First-principles data

tetragonal YB2C2 (space group P4/mbm, No. 127); r2SCAN meta-GGA; dip position in the reflection spectrum: 460 nm; R_min at the reflectivity dip: 20 %
tetragonal calcium rhodium indium arsenide (Ca2Rh5InAs2) (space group P4/mbm, No. 127); r2SCAN meta-GGA; mean Bader charge on calcium atoms: 1.37 e; mean Bader charge on rhodium atoms: -0.56 e; mean Bader charge on indium atoms: 0.41 e; mean Bader charge on arsenic atoms: -0.18 e
shannonite (Pb2O(CO3)); HSE06 hybrid DFT; theoretical band gap E_g: 4.51 eV
trigonal MnIn(BF4)2 (space group P-3m1, No. 164); r2SCAN+U; EFG V_zz (Mn): -2.25 ×10²¹ V/m²; η of the EFG at Mn: 0.00; Mn quadrupolar coupling magnitude: 17.9 MHz; frequency of the uppermost Mn NQR line: 5.38 MHz; EFG V_zz (In): -43.7 ×10²¹ V/m²; η of the EFG at In: 0.00
orthorhombic intermetallic CaRhPd (space group Imma, No. 74); r2SCAN meta-GGA; free-carrier plasma energy without interband screening: 4.37 eV; minimum unscreened ħω_p over polarizations: 3.73 eV; lowest volume plasmon energy E_p: 9.04 eV; LSPR quality factor −ε′/ε″ (λ = 633 nm): 0.62; absorptance averaged over the solar spectrum in the opaque limit: 34 %; visible light transmittance of a 10 nm film: 28 %
monoclinic niobium tungsten oxide (Nb9WO25) (space group C2, No. 5); r2SCAN+U; Nb 4d electron count per atom (filled states): 2.5; Nb 4d-band center vs. E_F (occupied states): -6.29 eV; W 5d electron count per atom (filled states): 3.1; W 5d-band center vs. E_F (occupied states): -6.77 eV; O 2p electron count per atom (filled states): 4.8; O 2p-band center vs. E_F (occupied states): -5.13 eV
BaCuSi2As3 (space group Pnma); r2SCAN meta-GGA; volume per atom: 23.1 Å³/atom
monoclinic lanthanum europium bromide (LaEuBr4) (space group C2/c, No. 15); r2SCAN+rVV10; EFG V_zz (La): -8.03 ×10²¹ V/m²; η of the EFG at La: 0.54; La quadrupolar coupling magnitude: 40.0 MHz; frequency of the uppermost La NQR line: 8.32 MHz; EFG V_zz (Eu): 4.09 ×10²¹ V/m²; η of the EFG at Eu: 0.85
monoclinic Hg2SiF8 (space group C2/m, No. 12); r2SCAN shifted to the HSE06 gap; photon energy hν at the 1 per micron onset of direct absorption: 4.55 eV; theoretical absorption onset energy minus bandgap: 0.72 eV; photon energy hν at the 10 per micron onset of direct absorption: 5.39 eV; optical absorption coefficient for vertical transitions at a wavelength of 589 nm: 0.00 per μm; ideal PCE at 0.5 μm absorber thickness (direct transitions only): 0.0 %
tetragonal zirconium palladium antimonide (Zr3Pd4Sb4) (space group I-42m, No. 121); r2SCAN meta-GGA; E(VB) − E(VB−1): 0.00 eV
monoclinic zirconium niobium carbide (Zr2Nb2C3) (space group C2/m, No. 12); r2SCAN meta-GGA; C46: -9.7 GPa
tetragonal intermetallic MnPt5Zn2 (space group I4/mmm, No. 139); r2SCAN meta-GGA; largest magnetic moment from the spin density integrated over an atomic sphere: 4.15 μ_B
rhombohedral Ba2Mg(BO3)2 (space group R-3m, No. 166); r2SCAN meta-GGA; C11: 230 GPa; C12: 111 GPa; C13: 46.1 GPa; C33: 111 GPa; C44: 14.0 GPa; C14: 20.8 GPa
tetragonal intermetallic Ni4AuZn5 (space group P4/mmm, No. 123); r2SCAN meta-GGA; C11: 237 GPa; C12: 103 GPa; C13: 146 GPa; C33: 171 GPa; C44: 68.6 GPa; C66: 67.4 GPa
monoclinic AgBOF2 (space group P21/c, No. 14); r2SCAN meta-GGA; heat of formation: -2.19 eV per atom
triclinic cesium lithium osmium bromide (CsLi2OsBr8) (space group P-1, No. 2); r2SCAN+rVV10 shifted to the HSE06 gap; refractive index n at 24° from [100] (λ = 589 nm): 1.46; n(589 nm) at 23° from c: 1.65; refractive index at 589 nm in a direction 41° from the b axis: 2.13